Computed values

## B2 ScPt
DFT-PBE results
elastic constant C44: 52.88 GPa
Poisson's ratio (Hill average): 0.362
longitudinal speed of sound in a polycrystal: 4.185 km/s
transverse speed of sound in a polycrystal: 1.944 km/s
elastic Debye temperature: 248.8 K
experiment: Debye temperature 227 K (CsCl type, calorimetric, extrapolated to 0 K)

## Mn2FeNi9 (Cmmm)
MACE-MPA-0 (machine-learned potential) results
shear modulus (Hill average): 100.6 GPa
Young's modulus (Hill average): 258.1 GPa

## LiRhAl₂ (Fm3̄m), +2% biaxial strain in the (001) plane
DFT-r2SCAN results
density of states within about 0.2 eV of the Fermi level: 0.357 states/eV per atom
mean Fermi velocity: 8.428 10⁵ m/s
energy relative to the unstrained cell: 4.062 meV/atom
mean in-plane stress, positive in tension: 2.653 GPa

## KTiHf₂O₆ (C2/m)
DFT-PBE results
mean distance from the Ti site to its 6 nearest neighbours: 2.079 Å